First-principles data

ZrPdNiSn (F-43m); HSEsol; average DOS within approximately ±0.2 eV of the Fermi level: 0.323 states/eV per atom; mean carrier speed at the Fermi energy: 5.919 10⁵ m/s
BaLaPd2Sb2 (P-3m1); GGA-PBEsol; E_f: -1.04 eV atom⁻¹
VNi2Si2 (I4/mmm); r²SCAN; lowest zone-center optical phonon frequency (negative if imaginary): 162.7 cm^-1
InMn (P6/mmm); optB88-vdW+SOC; average DOS within approximately ±0.2 eV of the Fermi level: 1.185 states/eV per atom; maximum local spin moment: 3.042 μ_B; largest absolute orbital contribution to an atom's magnetic moment: 0.013 μ_B
Se2Ti3 (I4/mmm); HSE06+D3(BJ); average DOS within approximately ±0.4 eV of the Fermi level: 0.334 states/eV per atom; frequency of the highest optical mode at Γ in the computed cell: 357.7 cm^-1
2H-CuO2Y, uniaxial strain ∥ [0001]: +0.8%; PBEsol+U; volume per atom: 15.0 Å³ per atom
F2H4P2Sn (C2/m), under biaxial strain of -3% in the (001) plane, other dimensions fixed; r²SCAN+D3(BJ); mean nearest-neighbour distance: 1.584 Å; minimum first-shell coordination distance d_min of H: 1.402 Å; longest H–neighbour distance in the first coordination sphere: 1.411 Å
SeV (P63/mmc), (0001) biaxial strain, ε = -2.4%; r²SCAN (remark: not the ground state); ε_zz (z normal to the (0001) plane): 1.998 %